Simulation summary

AlCu (P63/mmc), Au substituting for Cu, 5.56% Au by DFT (r2SCAN) → length of lattice vector a 2.754 angstrom, c lattice constant 8.167 angstrom, ⟨d_NN⟩ (dopant site, 12-fold coordination) 2.724 angstrom, volume change per atom 1.579 %
corundum-type In2O3 (0001) surface (R-3c), 9.7 Å film by DFT (PBEsol) → electron affinity (EA) 5.17 eV; vs lab value: In2O3 (Ia-3): electron affinity = 4.5 eV
GeSn7 (P-43m), P dopant on a Ge site, 1 in 4 by DFT (PBEsol) (remark: doubtful: it includes the strain energy of another functional's geometry) → substitutional energy 0.29 eV
Nb3CN2 (P-6m2), neutral Nb monovacancy (next to 3 C and 3 N), 24-atom cell, from the pure elements by DFT (r2SCAN) → formation energy 4.22 eV
Li11Mg (P-6m2), neutral Li monovacancy (site 3 of 6), 48-atom cell, Li-rich by DFT (PBEsol) → formation energy 0.64 eV
CoPd (11-20) surface (R-3m), 8.0 Å film by DFT (LDA) (remark: doubtful: it includes the strain energy of another functional's geometry) → surface energy per unit area 2.38 J m-2
beta-GaS (P63/mmc), sheet, 3 layers by PBE+D3(BJ) → cleavage energy E_cl 0.31 J m-2
TaWC2 (P-6m2) by DFT (PBEsol) (remark: doubtful) → near-Fermi-level density of states (DOS, window half-width ≈ 0.4 eV) 0.385 states/eV per atom
TiBiFeRuO6 (R3) by DFT (PBEsol) → near-Fermi-level density of states (DOS, window half-width ≈ 0.4 eV) 0.584 states/eV per atom, spin polarization near the Fermi level -49.40 %, largest atomic spin magnetic moment 3.575 μB, energy relative to the composition-weighted average of TiBiRu2O6 and TiBiFe2O6 in their R3 forms -16.17 meV per atom
Sb4SeS5 (Cm), atomically thin sheet, 1 layer by PBE+D3 → formation energy from the elements -0.26 eV per atom
TiNbRu2 (P4/mmm) by MACE-MPA-0 (machine-learned potential) → average volume per atom 15.3 Å³ per atom
Na4SSe (101) surface (P4/mmm), 11.5 Å film by HSE06@PBE → computed energy band gap 3.11 eV
D023-ZrGa3 (I4/mmm) by DFT (PBE) → length of lattice vector a 3.990 angstrom, c lattice constant 17.57 angstrom, D_calc 7.131 g/cm³, mean nearest-neighbor separation 2.822 angstrom, minimum interatomic distance 2.821 angstrom; vs lab value: a = 3.965, c = 17.461 Å (tetragonal)
cubic CsI, neutral interstitial Cu atom, 32-atom cell, Cs-rich by DFT (PBE) → formation energy 2.95 eV
L12 LaPd3 (Pm-3m) by DFT (PBEsol) → formation energy from the elements -0.78 eV per atom
CsRbSBr3I3 (R3m) by DFT (PBE) (remark: doubtful) → conduction-band effective mass 0.27 mₑ